DFT results

We ran PET-OMat-S+D3(BJ) (machine-learned potential) on Mg2Cd3Se2Te3 (space group I-4m2) and found that its elastic stiffness coefficient c44 is 16.61 GPa, its νH is 0.370, its vL (polycrystal) is 3.443 km s⁻¹, its transverse sound velocity vt of the polycrystalline aggregate is 1.565 km s⁻¹ and its Debye temperature ΘD from the average sound velocity is 166.2 K. When a (100)-oriented Na2SrCoO4 surface (space group I-4) (11.4 Å thick) is calculated with DFT-r2SCAN, the total magnetic moment per atom is 0.4 μB/atom. When a neutral Ni-on-Fe antisite (next to 2 Co and 10 Ni) in Fe3Co2PtNi6 (space group Pmm2) (48-atom cell, from the pure elements) is calculated with DFT-PBEsol, the formation energy E_f is 0.4 eV. We ran optPBE-vdW on a substitutional In impurity at the Sb site (In_Sb) in YPd6Sb (space group P4/mmm) (site fraction 1/4) and found that its substitution energy is -0.7 eV. When the (100) surface of Cs2SnCl4Br2 (space group I4/mmm) (11.3 Å film) is calculated with PET-MAD-S 1.6 (machine-learned potential), the surface energy is 0.1 J/m^2. We ran LAK on Hf substituting for La in LaTaO4 (space group Cmc21) (1 in 4) (remark: doubtful: it includes the strain energy of another functional's geometry) and found that its substitution energy is 2.0 eV. When HfZr2Rh3 (space group Immm) is calculated with DFT-PBEsol, the D(E) averaged from about 0.2 eV below to about 0.2 eV above EF is 0.467 states/eV per atom, the GH is 61.33 GPa, the VRH-averaged elastic modulus E is 165.5 GPa, the νH is 0.349, the vL (polycrystal) is 4.998 km s⁻¹ and the transverse sound velocity vt of the polycrystalline aggregate is 2.406 km s⁻¹. When a (110)-oriented W6Ag surface (space group C2/m) (8.1 Å thick) is calculated with DFT-HSE06, the D(E) averaged from about 0.2 eV below to about 0.2 eV above EF is 0.564 states/eV per atom. We ran PET-OMat-S (machine-learned potential) on a substitutional Ag impurity at the Zn site (Ag_Zn) (site 3 of 3) in SrZn11 (space group I4_1/amd) (site fraction 1/22) and found that its substitution energy is 0.0 eV. When a (010)-oriented zirconium dioxide surface (space group C2/m) (10.4 Å thick) is calculated with DFT-HSE06, the mean nearest-neighbour (NN) spacing is 2.016 angstrom, the slab thickness between the outermost nuclei is 8.864 angstrom and the shortest interatomic distance is 1.938 angstrom. We ran DFT-HSE06 on F substituting for O in SrHOBr (space group C2/m) (1 in 8) and found that its substitution energy is 2.9 eV. When gallium(III) sulfide (space group Cmc2_1) is calculated with HSE06+D3, the lattice parameter a is 3.629 angstrom, the cell length b is 18.81 angstrom, the unit cell dimension c is 5.916 angstrom, the calculated density is 3.875 g cm⁻³, the mean nearest-neighbour (NN) spacing is 2.283 angstrom and the average spacing between adjacent layers is 9.407 angstrom. Experiment gives Ga2S3 (β) a density of 3.63 g/cm³ (300 K). We ran DFT-HSE06 on CaPb4Te2Se3 (space group Cm) and found that its computed bandgap is 1.4 eV. We ran DFT (LDA) on ZrTe2S6 (space group C2/m) and found that its computed largest gap near EF is 0.880 eV and its computed occupied-unoccupied gap is 0.880 eV. When a substitutional Se impurity at the Bi site (Se_Bi) in Sc2SbBi (space group Pbcm) (site fraction 1/8) is calculated with DFT-PBEsol, the D(E) averaged from about 0.4 eV below to about 0.4 eV above EF is 0.338 states/eV per atom. We ran vdW-DF2 on φ-Mn3Al10 (remark: doubtful: it includes the strain energy of another functional's geometry) and found that its formation energy per atom is -0.2 eV atom⁻¹. We ran WC on a (001)-oriented BaSr2Pd surface (space group Cmcm) (20.7 Å thick) and found that its D(E) averaged from about 0.2 eV below to about 0.2 eV above EF is 0.729 states/eV per atom. When a (001)-oriented B1 strontium sulfide surface (17.9 Å thick) is calculated with AM05 (remark: doubtful: it includes the strain energy of another functional's geometry), the surface energy is 0.4 J/m^2. When a (100)-oriented Ti2Ga5 surface (space group P4/mbm) (4.5 Å thick) is calculated with v2-sregTM, the computed bandgap is 0.0 eV. We ran DFT-PBEsol on a (110)-oriented NbRu2Al surface (space group P4/mmm) (4.4 Å thick) and found that its D(E) averaged from about 0.2 eV below to about 0.2 eV above EF is 1.032 states/eV per atom. When a substitutional Al impurity at the Ni site (Al_Ni) in FePtNi2 (space group P4/mmm) (site fraction 1/16) is calculated with PBEsol+DMFT, the largest paramagnetic-state d-shell local moment at long times is 2.660 μ_B and the largest instantaneous d-shell magnetic moment is 2.850 μ_B. When a neutral Al-on-Sb antisite (Al_Sb) (site 4 of 6) in In6AlPSb6 (space group P1) (vs. pure elements, 28 atoms/cell) is calculated with DFT (LDA) (remark: doubtful: it includes the strain energy of another functional's geometry), the formation energy E_f is 1.9 eV. We ran r²SCAN+D3(BJ)-ATM on a substitutional Rh impurity at the Sn site (Rh_Sn) in A15 V3Sn (12.5% Rh substitution) and found that its D(E) averaged from about 0.4 eV below to about 0.4 eV above EF is 1.151 states/eV per atom. When a substitutional Bi impurity at the Zn site (Bi_Zn) in Mg2ZnO3 (space group P-3m1) (site fraction 1/4) is calculated with DFT-PBEsol, the substitution energy is 4.6 eV.